PBEsol gives Fe_5 cluster on the clean GaAs(110) surface (lowest-energy geometry found, no chemical reaction with the support) (remark: the same calculation in r2SCAN+rVV10 missed its lab check; a larger cell may hold a lower, longer shape; rests on an intact structure that is metastable against reacting with the surface; a cluster reacted with the surface in this method; the heaped form may be barely stable, or a saddle; its magnetic state differs between methods; the flat form isn't level) a binding energy per atom relative to isolated adatoms (positive = bound) of 0.55 eV, an energy per atom above the bulk-metal reference of 1.60 eV, a binding energy per atom relative to free atoms (positive = bound) of 4.06 eV and a reaction energy for dissociation into adsorbed fragments of 3 and 2 atoms of -0.65 eV.

transition-state theory on HSE06-D3(BJ)//r2SCAN+rVV10 predicts that the etch step (*N)3Si(NH2) + HF(g) → (*N)3SiF + NH3(g) (HF replacing NH2, with a neighbouring group of the surface as the proton's relay) on a-Si3N4 with 4.3 NH2/nm² and 4.3 NH/nm² (scission of the 1.72 Å bond at the Si with starting Si-N bonds of 1.72, 1.75, 1.77 and 1.77 Å, in-plane cell area 1.16 nm²) (remark: r2SCAN+rVV10 missed its lab check on barriers; its edge-sharing tetrahedra may be unusually reactive; one patch of a glass that a learned potential made; one site of one small amorphous model; the surface is metastable, as it has a lower form) has a base-10 logarithm of the reaction rate in s⁻¹ per unoccupied site, starting from the gaseous reactant at 1 Torr and 250 °C of -3.4, a base-10 logarithm of the reaction rate in s⁻¹ per unoccupied site, starting from the gaseous reactant at 1 Torr and 600 °C of -1.4, a log10 of the forward rate constant (s⁻¹) at 25 °C, starting from the adsorbed reactant of -12.1, a log10 of the forward rate constant (s⁻¹) at 250 °C, starting from the adsorbed reactant of -1.7 and a log10 of the forward rate constant (s⁻¹) at 600 °C, starting from the adsorbed reactant of 3.7.